We ran HSE06 on the potassium lithium oxide KLiO (space group P6<sub>3</sub>/mmc, no. 194) and found that its magnetic moment per atom is 0.00 μB/atom. We ran r2SCAN+rVV10 on SiP<sub>2</sub>O<sub>7</sub> (silicon diphosphate) (space group P6<sub>3</sub>/m, no. 176) and found that its crystallographic density D<sub>x</sub> is 2.93 g cm⁻³, its formation energy with respect to competing phases is 12 meV per atom and its E<sub>coh</sub> is 5.73 eV atom⁻¹. In the lab, SiP2O7 (AIII, monoclinic, P21/c) shows a density of 3.046 g/cm³ (single crystal, X-ray density, X-ray diffraction). We ran r2SCAN on AcInO3 (space group R3c) and found that its average volume per atom is 14.7 Å³ per atom. When La15TcO15Se4S8F (space group Pm) is calculated with r2SCAN (remark: the magnetic order is undecided), the magnetic moment per atom is 0.11 μB/atom. We ran r2SCAN+rVV10 on the thallium samarium molybdenum oxide TlSmMo<sub>2</sub>O<sub>8</sub> (space group Pbcn, no. 60) (remark: 4f moments left out) and found that its magnetic moment per atom is 0.00 μB/atom. When intermetallic Ti<sub>2</sub>Co<sub>3</sub>Ni<sub>3</sub> (space group P6<sub>3</sub>/mmc, no. 194) is calculated with r2SCAN, the enthalpy of formation is -0.30 eV atom⁻¹. We ran r2SCAN+rVV10 on the In<sub>3</sub>AsSe<sub>3</sub> (122) surface (space group Pmm2, no. 25) and found that its E<sub>surf</sub> is 0.61 J/m^2. We ran HSE06+D3 on Ag<sub>2</sub>GeTe<sub>2</sub>S (space group Cmc2<sub>1</sub>, no. 36) and found that its average volume per atom is 26.5 Å³ per atom. When Na<sub>3</sub>LiNiSn<sub>4</sub>O<sub>12</sub> (space group P2/m, no. 10) is calculated with r2SCAN, the B<sub>0</sub> is 71 GPa. When Ca5(HAsO4)2(AsO4)2·4H2O (space group C2/c) is calculated with r2SCAN, the magnetic moment per atom is 0.00 μB/atom. When the calcium magnesium nickel hydride CaMg<sub>3</sub>Ni<sub>2</sub>H<sub>8</sub> (space group P-1, no. 2) is calculated with r2SCAN, the average volume per atom is 10.4 Å³ per atom. When BaNiO2 (space group Cmcm) is calculated with HSE06, the calculated E<sub>g</sub>^dir is 2.62 eV and the calculated band gap with SOC is 2.61 eV. When the GdAl<sub>23</sub>ZrSi<sub>5</sub>O<sub>48</sub> (10-1) surface (space group Pm, no. 6) is calculated with r2SCAN, the E<sub>surf</sub> is 1.19 J/m^2. When Pb5ZrTi4O15 (space group Cmm2) is calculated with r2SCAN, the crystallographic density D<sub>x</sub> is 7.73 g cm⁻³, the formation energy with respect to competing phases is 10 meV per atom and the E<sub>coh</sub> is 5.82 eV atom⁻¹. We ran r2SCANh on the zinc beryllium selenide ZnBe<sub>3</sub>Se<sub>4</sub> (space group Cm, no. 8) (spin-unpolarized) and found that its enthalpy of formation is -0.93 eV atom⁻¹. We ran r2SCAN on intermetallic BaSr<sub>3</sub>Ni<sub>4</sub> (space group P3m1, no. 156) and found that its crystallographic density D<sub>x</sub> is 4.45 g cm⁻³, its formation energy with respect to competing phases is 22 meV per atom, its E<sub>coh</sub> is 3.28 eV atom⁻¹ and its DOS(E<sub>F</sub>) is 0.45 per eV per atom.